At the HSE06 ΔSCF on r2SCAN+rVV10 geometries level, a surface Si atom (bonded to 2 Si, and to 2 O of the adsorbate; 0.7 Å above the adsorbate-free surface's top heavy atom) beside reacted H2O2 (split into 2 × OH (on Si)) on Si(111) slab with every first-layer Si singly terminated by H (θ = 0.87 nm⁻²) (remark: other products may be lower) shows a core-level Si 2p3/2 binding energy (from the vacuum level of the adsorbate-free surface, calibrated to one measured line) of 105.59 eV and a core-level Si 2p3/2 binding-energy shift (relative to the substrate's own line) of 1.53 eV.